## low-cristobalite SiO2(101) (single-silanol coverage: 4.9 nm⁻²), band of the torsion of OH bonded to Si (one mode per cell) at the reacting site before the step O-HfCl3* + NH3 → O-HfCl2(NH2)* + HCl (earlier: HfCl4 binds at O-H and loses Cl as HCl), lateral cell size 1.6 nm²
r2SCAN+rVV10 results
remark: not checked against measurements
infrared intensity (per cell, field normal to the surface): 3.4 km/mol